Computed values

We ran r2SCAN on the recoil ejection of H from the surface of H-terminated Si(110) (one H per surface Si atom) (topmost H, bonded to 1 surface Si atom, initial velocity along the outward normal, 1.25 nm² supercell, T = 0 K) and found that its H–Si internuclear separation for the bond holding it to the surface before the recoil is applied is 1.49 Å and its Bader effective charge of the struck hydrogen atom before momentum transfer is -0.61 e.